First-principles data

1. I-42d AgInSe2(103) on I-42d CuInTe2(103): HSE06 (remark: not checked against measurements) hole barrier from the film into the substrate -0.73 eV, electron barrier from the substrate into the film -0.68 eV
2. InSe(0001) [R3m] with a CaGa₂As₂(20-25) [R-3m] overlayer: r2SCAN+rVV10 with HSE06 band edges hole barrier from the film into the substrate 1.50 eV, electron barrier from the substrate into the film 0.78 eV
3. Ag₃PS₄(100) [Pmn2₁] with a SiC₂N₄(100) [Pn-3m] overlayer: r2SCAN+rVV10 with HSE06 band edges hole barrier from the film into the substrate -1.45 eV, electron barrier from the substrate into the film 1.81 eV
4. ZnGeAs₂(101) [I-42d] with a CuInSe₂(101) [I-42d] overlayer, lattice match 2: HSE06 (remark: this method missed its lab check) hole barrier from the film into the substrate -0.19 eV, electron barrier from the substrate into the film -0.50 eV
5. F-43m ZnS(100) on I-42m Cu2HgGeS4(001): r2SCAN+rVV10 with HSE06 band edges hole barrier from the film into the substrate -0.21 eV, electron barrier from the substrate into the film 2.12 eV
6. Si₃Ge(112) [P-4m2] [diamond structure (110)] with a MgGeP₂(110) [I-42d] overlayer: HSE06 (remark: not checked against measurements) hole barrier from the film into the substrate -0.97 eV, electron barrier from the substrate into the film 0.27 eV
7. Pbam Ca2SnO4(010) on I-42d AgGaSe2(101): r2SCAN+rVV10 with HSE06 band edges hole barrier from the film into the substrate -2.64 eV, electron barrier from the substrate into the film 0.44 eV
8. Ba₂ZnBi₂(011) [Ibam] with a K₂Se(110) [Fm-3m] overlayer: r2SCAN+rVV10 with HSE06 band edges hole barrier from the film into the substrate -2.78 eV, electron barrier from the substrate into the film 0.15 eV
9. P-3m1 Ag2BaS2(0001) on Pm-3m K3OI(100): r2SCAN+rVV10 with HSE06 band edges hole barrier from the film into the substrate -0.48 eV, electron barrier from the substrate into the film -0.85 eV
10. CdS(111)B [F-43m] with an AlAs(111)A [F-43m] overlayer, lattice match 3: HSE06 (remark: not checked against measurements) hole barrier from the film into the substrate 0.73 eV, electron barrier from the substrate into the film 0.60 eV
11. Ge(110) [Fd-3m] with a BeTe(110) [F-43m] overlayer: r2SCAN+rVV10 with HSE06 band edges hole barrier from the film into the substrate -1.10 eV
12. P-4m2 AlInAs2(100) [zincblende (110)] on P-4m2 InGaAs2(100) [zincblende (110)]: r2SCAN+rVV10 with HSE06 band edges (remark: not checked against measurements) hole barrier from the film into the substrate -0.30 eV, electron barrier from the substrate into the film 0.54 eV